First-principles data

1. monoclinic KO3Cl, (010) face, 16.8 Å thick layer: HSE06@PBE valence band maximum below the vacuum level 7.79 eV
2. GeZrO4 in Cmmm, (100) surface, 9.9 Å film: DFT-PBE valence band maximum below the vacuum level 7.50 eV
3. InAlAsSb in R3m, (11-20) surface, 3.9 Å film: DFT-PBEsol valence band maximum below the vacuum level 4.93 eV
4. Al2SeS in Pmn21, #31, (100) face, 5.6 Å thick layer: DFT-PBE valence band maximum below the vacuum level 5.01 eV
5. MoTe2 (molybdenum(IV) telluride), v_Te^{0} center in a sheet, supercell of 36 atoms: DFT-HSE06 (remark: doubtful) valence band maximum below the vacuum level 5.25 eV
6. HfTiO4 (hafnium titanate) in P2/c, #13, (001) face, 7.7 Å thick layer: DFT-HSE06 valence band maximum below the vacuum level 7.09 eV
7. SnSi2Ge3 in Imm2, #44, (010) face, 12.1 Å thick hydrogen-passivated film: HSE06@PBE valence band maximum below the vacuum level 4.48 eV
8. In2AlP2As in P3m1, (11-20) surface, 8.2 Å film: RPBE valence band maximum below the vacuum level 5.10 eV